Calculated properties

Q: What does GGA-PBEsol give for cubic PtCoSi in F-43m, no. 216?
A: The formation energy from the elements is -0.56 eV/atom.

Q: What does PBEsol+D3(BJ) give for CsRbH4N2 in Pm (remark: doubtful: it includes the strain energy of another functional's geometry)?
A: The formation energy from the elements is -0.46 eV/atom.

Task: estimate the OFR2 result for monoclinic Na4GaCl5 in C2/m, no. 12.
Answer: formation energy from the elements -1.66 eV/atom

Task: estimate the DFT-LDA result for trigonal In4NAs2P in P3m1, no. 156.
Answer: formation energy from the elements -0.05 eV/atom

Q: What does r2SCAN+rVV10 give for rhombohedral MgFeF6 in R-3, no. 148?
A: The formation energy from the elements is -2.81 eV/atom.

Task: estimate the PET-OMat-S (machine-learned potential) result for tetragonal SrNi2In2 in I4/mmm, no. 139.
Answer: formation energy from the elements -0.20 eV/atom

Task: estimate the PBEsol+D3 result for CuAlSTe in I212121 (remark: doubtful: it includes the strain energy of another functional's geometry).
Answer: formation energy from the elements -0.48 eV/atom

Task: estimate the r2SCAN meta-GGA result for monoclinic Sr2InTaO6 in C2/m, no. 12.
Answer: formation energy from the elements -3.00 eV/atom

Task: estimate the r2SCAN meta-GGA result for tetragonal VPd in P4/nmm, no. 129.
Answer: formation energy from the elements -0.20 eV/atom

Task: estimate the PBEsol+D3 result for Al2SnTe in I-42d.
Answer: formation energy from the elements -0.06 eV/atom

Q: What does r2SCAN meta-GGA give for trigonal LaZrCo2Pb2 in P-3m1, no. 164?
A: The formation energy from the elements is -0.27 eV/atom.

Task: estimate the PET-OMat-S (machine-learned potential) result for tetragonal Sr4GeS5 in I4, no. 79.
Answer: formation energy from the elements -1.75 eV/atom

Task: estimate the GGA-PBEsol result for rhombohedral SrNiF6 in R-3m, no. 166.
Answer: formation energy from the elements -2.45 eV/atom

Task: estimate the PET-OMat-S (machine-learned potential) result for Y4InAl in P-6m2.
Answer: formation energy from the elements -0.35 eV/atom

Task: estimate the PBEsol+D3(BJ) result for tetragonal CuIn4AlTe8 in P-42m, no. 111 (remark: doubtful: it includes the strain energy of another functional's geometry).
Answer: formation energy from the elements -0.16 eV/atom

Q: What does BEEF-vdW give for monoclinic ZnGeAsSb in Cc, no. 9 (remark: doubtful: it includes the strain energy of another functional's geometry)?
A: The formation energy from the elements is -0.06 eV/atom.